Compound & Symmetry & Case & expt. & Theory & Remark & Result \\
\hline
orthorhombic Cu$_3$VSe$_4$ (copper vanadium selenide) & Pmn2$_1$ & - & - & DFT-PBEsol & - & energy relative to the Imm2 structure 22.24 meV/atom \\
orthorhombic V$_2$Cu & Fmmm & - & - & TPSS & - & density of states within about 0.2 eV of the Fermi level 0.822 states/eV per atom; mean Fermi velocity 3.363 10⁵ m/s \\
tetragonal ZrRuSi & P4/nmm & - & - & DFT (LDA) & doubtful: it includes the strain energy of another functional's geometry & energy relative to the Pnma structure 126.7 meV/atom \\
tetragonal Fe$_4$Ir$_2$GaSn & P-4m2 & lattice parameters set to Fe$_4$Ir$_2$GaGe values & - & HSEsol & - & computed band gap 0.0 eV \\
tetragonal BaZnSb$_2$ & P4/nmm & (001) in-plane biaxial strain of +0.8% & - & HSE12s & - & computed band gap 0.0 eV \\
monoclinic Al$_2$S$_3$ (dialuminum trisulfide) & C2/c & lattice parameters set to Al$_2$Se$_3$ values & - & DFT-PBEsol & doubtful & hole mass (harmonic mean over directions) 0.771 m_e \\
full-Heusler MnCo$_2$Si & - & (001) in-plane biaxial strain of +2.4% & unstrained MnCo2Si (full-Heusler, Fm-3m): band gap 0 eV (metallic, no gap) & PBEsol+SOC & - & computed band gap 0.0 eV \\
orthorhombic BaSiO$_3$ (barium metasilicate) & P2$_1$2$_1$2$_1$ & (001) in-plane biaxial strain of -1.2% & - & PET-OMAD-S (machine-learned potential) & - & energy relative to the unstrained cell 1.861 meV/atom; mean in-plane stress, positive in tension -1.548 GPa \\